Computed values

Formula; Space group; System; Theory; Volumetric strain with respect to the ideal crystal with an equal number of sites (error bar of at least 0.5 percentage points) [%]
Ta2N (ditantalum nitride); No. 164; O randomly substituted for N, 6.1 defects per 100 lattice sites, i.e. 18% of the N sublattice; GGA-PBEsol; 0.0